Relaxed structures from a DFT study of an ordered monolayer of the thiol C8H18S (R-SH → RS* + H*, R = octyl, H* on a surface anion) on bare tetragonal SrTiO3(001), TiO2-ended

They can include metastable forms, forms that only their symmetry keeps from distorting, and reference structures, such as a clean host or a free molecule. Many lattices were held, and may come from another functional. Learned potentials proposed many of the starting structures, and made any amorphous part.

A slab (24 C, 54 H, 32 O, 3 S, 8 Sr and 12 Ti atoms), relaxed in rev-vdW-DF2 with the first 20 atoms held:
133
Lattice="5.5023 0 0 0 11.0046 0 0 0 36" pbc="T T F"
O 1.368 1.44 1.019
O 4.113 1.425 1.011
O 1.376 4.192 1.007
O 4.133 4.176 1
O 1.368 6.943 1.019
O 4.113 6.927 1.011
O 1.376 9.694 1.007
O 4.133 9.678 1
Ti 2.747 2.672 1.094
Ti 5.495 5.42 1.092
Ti 2.747 8.175 1.094
Ti 5.495 10.922 1.092
Sr 5.501 2.709 2.84
Sr 2.739 5.46 2.839
Sr 5.501 8.211 2.84
Sr 2.739 10.963 2.839
O 5.492 0.015 2.94
O 2.755 2.787 2.94
O 5.492 5.518 2.94
O 2.755 8.289 2.94
O 1.504 1.267 4.892
O 4.248 1.525 4.911
Ti 2.733 2.703 4.865
O 1.257 4.006 4.908
O 1.512 6.772 4.876
O 4.25 7.038 4.948
Ti 2.743 8.211 4.911
O 1.24 9.512 4.909
O 3.998 4.269 4.954
Ti 5.495 5.466 4.987
O 3.975 9.772 4.953
Ti 5.479 10.953 4.98
Sr 5.457 2.74 6.842
O 0.026 0.016 6.889
O 2.729 2.739 6.87
Sr 2.748 5.489 6.87
O 0.076 5.556 6.877
Sr 0.041 8.21 6.881
O 2.645 8.258 6.935
Sr 2.706 10.975 6.88
Ti 2.617 2.754 8.693
O 1.216 1.565 8.777
O 4.215 3.982 8.769
O 1.52 4.299 8.805
O 4 6.741 8.752
Ti 2.968 8.215 8.827
O 4.343 9.485 8.777
O 3.932 1.262 8.887
Ti 5.358 0.132 8.975
Ti 5.419 5.3 9.004
O 1.652 9.899 9.026
O 1.189 7.185 9.101
H 2.139 10.491 9.642
H 0.608 7.723 9.681
H 2.911 5.554 11.31
S 0.14 0.097 11.352
H 0.113 2.514 11.426
S 5.335 5.372 11.356
H 3.977 1.82 11.548
S 3.255 8.434 11.475
H 3.357 9.79 11.573
H 3.442 3.912 11.705
H 0.856 8.637 11.735
C 5.018 1.722 11.909
C 3.636 4.98 11.911
H 1.512 7.089 12.294
C 1.665 8.178 12.325
C 5.062 1.848 13.429
C 3.506 5.271 13.411
H 1.379 4.861 13.572
H 3.45 6.363 13.569
H 3.062 1.084 13.702
H 4.85 2.902 13.687
H 0.588 1.648 13.787
C 1.635 8.691 13.759
H 1.634 9.797 13.76
H 2.415 3.479 13.935
H 4.436 4.951 13.916
H 4.992 8.487 13.948
H 4.33 10.887 13.985
C 2.319 4.574 14.079
C 4.066 0.944 14.154
H 2.548 8.368 14.293
H 0.398 7.042 14.388
C 0.399 8.145 14.478
C 2.228 4.883 15.575
C 3.987 1.229 15.654
H 2.082 5.971 15.72
H 3.782 2.307 15.809
H 0.14 4.362 15.806
H 1.941 0.575 15.887
C 0.312 8.523 15.956
H 4.977 1.044 16.118
H 1.254 3.032 16.131
H 3.196 4.644 16.06
H 0.171 9.616 16.061
H 3.724 8.009 16.179
C 1.109 4.12 16.284
H 3.139 10.333 16.25
C 2.922 0.407 16.376
H 4.836 6.687 16.532
H 1.275 8.291 16.453
C 4.689 7.776 16.671
C 1.019 4.413 17.782
C 2.804 0.733 17.866
H 0.866 5.499 17.938
H 2.599 1.815 17.989
H 4.441 3.872 18.002
H 0.747 0.11 18.081
C 4.572 8.079 18.165
H 0.063 2.553 18.327
H 1.989 4.175 18.263
H 2.498 7.498 18.333
H 4.395 9.162 18.315
H 3.779 0.554 18.362
H 1.922 9.852 18.448
C 5.408 3.637 18.485
C 1.719 10.931 18.578
H 3.638 6.2 18.677
H 0.034 7.857 18.665
C 3.457 7.278 18.839
C 5.323 3.935 19.981
C 1.604 0.256 20.065
H 1.351 1.317 20.217
H 5.122 5.004 20.162
C 3.326 7.564 20.333
H 4.522 3.355 20.467
H 0.769 3.689 20.488
H 3.102 8.628 20.516
H 2.557 0.065 20.587
H 0.825 10.655 20.557
H 2.521 6.968 20.792
H 4.263 7.328 20.865

A slab (24 C, 54 H, 32 O, 3 S, 8 Sr and 12 Ti atoms), relaxed in rev-vdW-DF2 with the first 20 atoms held:
133
Lattice="5.5023 0 0 0 11.0046 0 0 0 36" pbc="T T F"
O 1.368 1.44 1.019
O 4.113 1.425 1.011
O 1.376 4.192 1.007
O 4.133 4.176 1
O 1.368 6.943 1.019
O 4.113 6.927 1.011
O 1.376 9.694 1.007
O 4.133 9.678 1
Ti 2.747 2.672 1.094
Ti 5.495 5.42 1.092
Ti 2.747 8.175 1.094
Ti 5.495 10.922 1.092
Sr 5.501 2.709 2.84
Sr 2.739 5.46 2.839
Sr 5.501 8.211 2.84
Sr 2.739 10.963 2.839
O 5.492 0.015 2.94
O 2.755 2.787 2.94
O 5.492 5.518 2.94
O 2.755 8.289 2.94
O 1.484 1.277 4.844
O 4.238 1.516 4.856
Ti 2.749 2.695 4.864
O 1.494 6.787 4.869
O 4.244 7.014 4.87
Ti 2.756 8.202 4.921
O 1.285 4.03 4.954
O 4.006 4.231 4.986
Ti 5.491 5.482 4.972
O 1.271 9.546 5.007
O 4.018 9.758 4.958
Ti 5.494 10.979 4.984
Sr 0.003 2.772 6.802
O 5.451 0.189 6.919
O 2.691 2.521 6.893
Sr 2.75 5.539 6.874
O 5.489 5.598 6.858
Sr 0.001 8.212 6.919
O 2.777 8.158 6.896
Sr 2.767 10.924 6.865
O 4.167 3.964 8.617
Ti 2.719 2.897 8.674
O 1.446 4.235 8.674
O 1.468 9.747 8.697
Ti 2.745 8.137 8.847
O 4.198 9.529 8.755
O 4.027 6.747 8.913
O 1.28 6.98 8.875
Ti 5.499 5.533 8.959
Ti 0.013 10.795 8.953
O 0.942 1.681 9.087
O 3.65 1.196 9.201
H 0.367 2.269 9.627
H 3.123 0.607 9.783
S 0.088 4.801 11.206
H 3.194 5.173 11.352
S 2.834 8.619 11.433
H 2.129 9.816 11.359
S 0.051 10.713 11.364
H 0.52 8.028 11.738
H 1.331 1.739 11.751
H 5.087 2.041 11.768
C 0.365 1.343 12.113
C 4.034 5.249 12.064
H 1.612 6.714 12.208
C 1.444 7.796 12.291
H 4.111 6.303 12.381
H 3.649 3.305 12.923
C 3.826 4.339 13.274
C 0.368 1.258 13.637
H 1.725 4.707 13.645
C 1.361 8.25 13.745
H 3.714 1.207 13.849
H 1.273 9.352 13.785
H 4.766 4.305 13.858
H 4.481 10.624 13.895
H 1.24 0.662 13.968
H 0.521 2.282 14.029
H 4.737 7.979 14.02
C 4.597 0.664 14.241
C 2.682 4.757 14.199
H 0.194 6.516 14.311
H 2.304 7.992 14.263
H 2.817 5.813 14.503
C 0.176 7.611 14.474
H 2.535 2.815 15.139
C 2.613 3.875 15.446
C 4.592 0.703 15.768
H 0.5 4.118 15.839
H 2.451 0.512 16.012
H 3.569 3.959 16
C 0.169 7.883 15.979
H 3.319 9.979 16.025
H 0.009 0.212 16.145
H 4.645 1.753 16.116
H 0.137 8.974 16.165
H 3.552 7.613 16.338
C 3.372 0.021 16.384
C 1.459 4.21 16.388
H 4.501 6.124 16.42
H 1.126 7.53 16.412
H 1.531 5.269 16.7
C 4.512 7.195 16.701
H 1.34 2.256 17.311
C 1.416 3.314 17.627
C 3.37 0.035 17.912
H 4.811 3.551 18.025
H 2.138 9.28 18.133
H 2.375 3.4 18.175
C 4.568 7.301 18.225
H 1.238 10.797 18.163
H 3.39 1.082 18.272
H 4.304 10.574 18.283
H 3.372 5.529 18.516
H 4.564 8.364 18.532
C 2.169 10.315 18.519
C 0.265 3.644 18.575
H 0.031 6.889 18.58
H 2.461 7.037 18.637
H 0.341 4.705 18.876
C 3.421 6.559 18.914
H 0.116 1.696 19.546
C 0.229 2.758 19.818
C 2.187 10.299 20.046
H 1.162 2.856 20.399
C 3.553 6.51 20.435
H 3.103 9.817 20.424
H 2.16 0.318 20.454
H 4.894 3.024 20.483
H 1.324 9.75 20.459
H 4.479 5.99 20.733
H 2.706 5.978 20.898
H 3.587 7.523 20.867

A slab (24 C, 54 H, 32 O, 3 S, 8 Sr and 12 Ti atoms), relaxed in rev-vdW-DF2 with the first 20 atoms held:
133
Lattice="5.5023 0 0 0 11.0046 0 0 0 36" pbc="T T F"
O 1.368 1.44 1.019
O 4.113 1.425 1.011
O 1.376 4.192 1.007
O 4.133 4.176 1
O 1.368 6.943 1.019
O 4.113 6.927 1.011
O 1.376 9.694 1.007
O 4.133 9.678 1
Ti 2.747 2.672 1.094
Ti 5.495 5.42 1.092
Ti 2.747 8.175 1.094
Ti 5.495 10.922 1.092
Sr 5.501 2.709 2.84
Sr 2.739 5.46 2.839
Sr 5.501 8.211 2.84
Sr 2.739 10.963 2.839
O 5.492 0.015 2.94
O 2.755 2.787 2.94
O 5.492 5.518 2.94
O 2.755 8.289 2.94
O 1.492 1.267 4.913
O 1.244 4.017 4.857
O 3.997 4.269 4.926
Ti 5.489 5.446 4.864
O 1.485 6.77 4.904
O 4.249 6.999 4.949
O 1.239 9.529 4.888
O 4.006 9.787 4.937
Ti 5.497 10.96 4.912
O 4.246 1.516 4.961
Ti 2.741 2.706 4.991
Ti 2.737 8.214 4.973
Sr 0.015 2.696 6.844
Sr 2.718 5.483 6.843
Sr 5.461 8.268 6.845
O 0.073 0.025 6.932
O 2.661 2.816 6.924
O 0.101 5.407 6.857
O 2.732 8.321 6.854
Sr 2.75 10.97 6.919
Ti 5.418 5.586 8.664
O 4.01 6.757 8.652
O 1.206 7.057 8.678
O 4.011 1.271 8.832
O 4.386 4.006 8.76
O 4.245 9.511 8.83
Ti 5.461 10.822 8.846
Ti 2.644 8.197 8.945
O 1.52 9.793 8.896
O 1.163 1.743 9.012
Ti 2.983 2.738 9.033
O 1.63 4.502 9.171
H 0.581 2.284 9.59
H 2.165 5.112 9.731
H 5.096 7.556 11.085
S 2.661 7.558 11.261
S 3.192 2.938 11.407
H 4.41 5.915 11.354
S 0.181 0.121 11.472
H 0.779 3.209 11.701
C 4.364 6.978 11.673
H 0.868 9.971 11.698
H 3.375 0.363 11.796
H 3.824 9.646 11.906
C 4.093 10.658 12.24
C 1.676 3.524 12.261
H 1.689 4.629 12.284
C 4.678 7.069 13.169
H 0.18 6.629 13.327
H 4.761 8.131 13.463
H 1.669 1.834 13.58
C 1.658 2.935 13.669
H 3.653 5.288 13.844
H 2.639 6.735 13.771
C 4.121 10.793 13.756
H 4.274 0.851 14.025
H 5.025 3.13 13.965
H 1.964 10.796 13.958
C 3.646 6.375 14.056
H 2.698 9.202 14.147
H 2.593 3.213 14.191
H 4.983 10.236 14.171
C 2.832 10.272 14.399
C 0.457 3.354 14.516
H 0.471 4.449 14.676
C 3.835 6.614 15.554
H 0.453 1.539 15.687
H 3.93 7.701 15.746
C 0.455 2.631 15.865
H 4.784 6.16 15.9
C 2.822 10.456 15.915
H 1.725 6.507 15.982
H 2.9 0.531 16.152
H 3.834 2.8 16.234
H 2.573 4.969 16.164
H 0.674 10.339 16.164
H 3.726 9.983 16.347
H 1.404 2.847 16.395
C 2.663 6.055 16.361
H 1.508 8.794 16.367
C 1.582 9.876 16.595
C 4.784 2.995 16.771
H 4.803 4.081 16.977
H 4.738 1.141 17.887
C 2.75 6.283 17.869
C 4.779 2.228 18.094
H 2.834 7.368 18.08
C 1.582 10.084 18.109
H 0.624 6.185 18.227
H 1.632 0.164 18.327
H 3.679 5.826 18.262
H 1.452 4.633 18.367
H 4.948 9.93 18.395
H 2.665 2.46 18.465
H 2.505 9.646 18.54
H 0.233 2.402 18.627
C 1.544 5.707 18.613
H 0.308 8.403 18.59
C 0.367 9.484 18.815
C 3.617 2.615 19.009
H 3.674 3.698 19.22
H 3.483 0.755 20.144
C 1.619 5.883 20.128
C 3.587 1.837 20.323
C 0.397 9.702 20.327
H 1.688 6.948 20.401
H 2.506 5.376 20.543
H 0.73 5.466 20.63
H 0.418 10.777 20.57
H 1.297 9.246 20.773
H 5.019 9.262 20.823
H 4.518 1.993 20.894
H 2.747 2.153 20.961

A slab (8 C, 18 H, 16 O, 1 S, 4 Sr and 6 Ti atoms), relaxed in rev-vdW-DF2 with the first 10 atoms held:
53
Lattice="5.5023 0 0 0 5.5023 0 0 0 36" pbc="T T F"
O 1.368 1.44 1.019
O 4.113 1.425 1.011
O 1.376 4.192 1.007
O 4.133 4.176 1
Ti 2.747 2.672 1.094
Ti 5.495 5.42 1.092
Sr 5.501 2.709 2.84
Sr 2.739 5.46 2.839
O 5.492 0.015 2.94
O 2.755 2.787 2.94
O 1.478 1.293 4.807
O 4.208 1.465 4.93
Ti 2.695 2.731 4.871
O 1.324 4.047 4.923
Ti 5.47 0.014 5.007
O 4.061 4.186 5.045
Sr 2.703 0.019 6.862
O 0.144 0.11 6.88
O 2.597 2.581 6.908
Sr 5.456 2.788 6.877
O 4.054 4.157 8.568
Ti 2.736 2.85 8.711
O 4.299 1.456 8.855
O 1.32 3.97 8.853
Ti 5.349 5.496 9.046
O 1.67 1.149 9.215
H 2.245 0.565 9.758
H 0.354 3.041 10.919
S 4.983 5.275 11.34
C 0.094 3.61 11.825
H 4.758 3.089 12.317
H 2.097 4.295 12.296
H 2.282 1.83 12.398
C 1.281 3.724 12.78
C 1.8 2.359 13.245
H 0.949 1.718 13.543
H 0.976 4.321 13.659
H 3.895 0.679 13.935
H 3.595 3.18 14.15
C 2.785 2.471 14.411
C 3.394 1.128 14.815
H 2.583 0.427 15.093
H 2.266 2.922 15.281
H 5.458 4.922 15.477
H 5.21 1.926 15.682
C 4.393 1.232 15.967
C 4.993 5.386 16.367
H 4.18 4.702 16.673
H 3.901 1.691 16.847
H 1.357 0.653 17.195
C 0.525 5.493 17.487
H 0.954 4.51 17.741
H 0.076 0.408 18.403

A slab (8 C, 18 H, 16 O, 1 S, 4 Sr and 6 Ti atoms), relaxed in rev-vdW-DF2 with the first 10 atoms held:
53
Lattice="5.5023 0 0 0 5.5023 0 0 0 36" pbc="T T F"
O 1.368 1.44 1.019
O 4.113 1.425 1.011
O 1.376 4.192 1.007
O 4.133 4.176 1
Ti 2.747 2.672 1.094
Ti 5.495 5.42 1.092
Sr 5.501 2.709 2.84
Sr 2.739 5.46 2.839
O 5.492 0.015 2.94
O 2.755 2.787 2.94
O 1.463 1.288 4.839
Ti 5.458 0.019 4.88
O 4.226 1.452 4.871
Ti 2.696 2.729 4.997
O 1.319 4.073 4.971
O 4.088 4.206 5.014
Sr 2.693 0.004 6.846
O 0.072 0.168 6.912
O 2.738 2.595 6.875
Sr 5.431 2.789 6.875
Ti 5.408 0.036 8.744
O 1.3 3.955 8.704
O 4.071 4.231 8.696
O 4.351 1.479 8.938
Ti 2.749 2.915 9.022
O 1.67 1.073 9.094
H 2.28 0.523 9.635
H 0.313 2.606 10.855
H 0.866 5.278 11.009
H 4.718 4.606 11.308
S 2.63 3.069 11.372
C 0.81 3.197 11.639
C 0.26 4.63 11.677
H 0.606 2.705 12.604
H 2.208 0.661 12.819
H 5.146 0.707 13
C 0.25 5.287 13.061
C 1.638 0.131 13.608
H 5.212 4.621 13.762
H 2.211 4.712 13.825
H 3.371 2.116 14.352
H 0.876 1.854 14.668
C 1.582 1.02 14.852
C 2.94 1.608 15.238
H 3.644 0.793 15.498
H 1.159 0.454 15.706
H 4.635 3.763 15.875
H 2.143 3.406 16.129
C 2.861 2.606 16.394
C 4.213 3.227 16.743
H 4.942 2.456 17.039
H 2.44 2.103 17.285
H 4.129 3.949 17.571

A slab (8 C, 18 H, 16 O, 1 S, 4 Sr and 6 Ti atoms), relaxed in rev-vdW-DF2 with the first 10 atoms held:
53
Lattice="5.5023 0 0 0 5.5023 0 0 0 36" pbc="T T F"
O 1.368 1.44 1.019
O 4.113 1.425 1.011
O 1.376 4.192 1.007
O 4.133 4.176 1
Ti 2.747 2.672 1.094
Ti 5.495 5.42 1.092
Sr 5.501 2.709 2.84
Sr 2.739 5.46 2.839
O 5.492 0.015 2.94
O 2.755 2.787 2.94
O 1.254 4.022 4.832
O 1.476 1.303 4.929
Ti 2.737 2.728 4.872
O 3.987 4.263 4.914
O 4.209 1.513 5.015
Ti 5.497 5.442 5
Sr 5.491 2.727 6.885
O 2.644 2.938 6.898
O 0.111 5.392 6.885
Sr 2.723 5.491 6.857
O 4.056 1.345 8.577
Ti 2.754 2.65 8.704
O 1.331 1.531 8.784
O 4.292 4.066 8.923
Ti 5.368 0.012 9.048
O 1.667 4.358 9.175
H 2.258 4.934 9.707
H 0.695 2.537 10.951
S 5.223 0.358 11.371
H 1.888 1.376 11.611
C 0.857 1.766 11.719
H 1.884 4.074 12.493
C 0.684 2.383 13.102
H 5.21 2.899 13.156
H 2.779 2.832 13.389
C 1.818 3.382 13.356
H 0.683 1.599 13.88
H 3.013 0.255 13.95
C 1.66 4.214 14.629
H 0.731 4.812 14.557
C 2.858 5.138 14.857
H 3.774 4.523 14.954
H 4.095 2.058 15.343
H 1.531 3.545 15.503
H 1.83 1.176 15.985
C 2.737 0.549 16.077
H 4.864 0.816 16.335
C 3.961 1.45 16.257
H 2.594 5.439 16.988
H 2.986 3.02 17.417
C 3.873 2.368 17.475
H 4.76 3.017 17.557
H 3.796 1.785 18.407
